According to BEEF-vdW, Rb2NaHoF6 in I4/m has a largest on-site spin moment of 3.836 μB.